Simulation summary

## amorphous-phase Y2Si2O7, reaction Si-O + NH3 → Si-NH2 + H-O of one molecule with one Si-O bond, for cleavage of one 1.65 Å bond chosen for its low final-state energy, with attack on Si bound to 4 O and the leaving O bridging 1 Si and 2 Y at 92° and 122° to the cleaved bond
rev-vdW-DF2 on r2SCAN+rVV10 geometries results
remark: not checked against measurements; a learned potential made the glass; other bonds change too; the search is unsure in glasses with a metal
reactant complex energy with respect to the isolated molecule and the empty glass: 1.40 eV

## polar o-ZrO2 co-doped with cation-site Sc (6.25%) and anion-site Cl (3.12%), zero stress, single Zr30Sc2O62Cl2 SQS, homogeneous polarization switching via the tetragonal phase
DFT-LDA results
remark: the same calculation in r2SCAN+rVV10 missed its lab check; real films switch at far lower fields
intrinsic Ec from the steepest slope of the path (forward): 12.2 MV/cm
intrinsic coercive field from the maximum slope of the switching path, backward: 9.2 MV/cm